Formula	Space group	Case	Method	Result
HfRuRhGa	F-43m	+1.5% biaxial strain in the (001) plane	HSE06	lowest optical phonon at the zone centre (negative if imaginary) 167.0 cm⁻¹
La6InAgZn4	I4/mmm	-2.4% uniaxial strain along [001]	PET-OMat-S (machine-learned potential)	lowest optical phonon at the zone centre (negative if imaginary) 28.39 cm⁻¹
Al2B3As3Sb2	Imm2	-	PBEsol	lowest optical phonon at the zone centre (negative if imaginary) 51.59 cm⁻¹
Ti3HfCu2	P4/mmm	-	PET-OMat-S (machine-learned potential)	lowest optical phonon at the zone centre (negative if imaginary) 81.59 cm⁻¹
MgTlF3	Pm-3m	at 4 GPa	r2SCAN	lowest optical phonon at the zone centre (negative if imaginary) 112.8 cm⁻¹; mean electronic relative permittivity 3.134; long-wavelength refractive index (mean over directions) 1.770; birefringence (extraordinary less ordinary index) 0.000
MgIn2Se4	I-42m	-	HSE06	lowest optical phonon at the zone centre (negative if imaginary) 65.80 cm⁻¹
Mo3Sn	P4/mmm	-	N12	lowest optical phonon at the zone centre (negative if imaginary) -78.25 cm⁻¹
SrCaPd2Ga2	P-3m1	-	HSE06	lowest optical phonon at the zone centre (negative if imaginary) 65.94 cm⁻¹